Simulation summary

When an F atom (bonded to Cl, and to Hf of the surface) of intact adsorbed ClF3 on hydroxylated ($\bar{1}$11) face of monoclinic-phase HfO$_{2}$ bearing 2.3 terminal and 2.3 bridging OH groups per square nanometer (areal coverage of 0.76 per square nanometer) is calculated with r2SCAN+rVV10 (remark: partly dissociated, with a bond stretched by over 18%; at best metastable, as a reacted form is lower), the F–Cl bond length is 1.76 Å, the length of the F-Hf bond to the substrate is 2.34 Å and the vertical distance above the highest heavy atom of the adsorbate-free surface is 0.4 Å.
We ran r2SCAN+rVV10 on an F atom (in ClF2; bonded to Cl) of reacted ClF3 (split into ClF2 (on In and O) and F (on Zn)) on clean amorphous InGaZnO$_{4}$ surface (areal coverage of 0.86 per square nanometer) (remark: one small patch, and a learned potential made the glass; other products may be lower) and found that its F–Cl bond length is 1.68 Å and its vertical distance above the highest heavy atom of the adsorbate-free surface is 1.5 Å.